(0001) face of beta-Si3N4 bearing 6.0 NH2 and 6.0 NH species per square nanometre, O atom (bonded to N and Si of the surface) of reacted atomic O (turned into H2NO (with NH2 from the slab, on Si)), coverage 0.67 per nm²; r²SCAN on r²SCAN+rVV10 geometries (remark: other products may be lower); ground-state q_Bader(O): -1.01 e; final-state Bader charge of O, including the core-hole charge: -0.57 e; adsorbate's uptake of Bader electrons in response to core ionisation (overstates the charge transfer): 0.56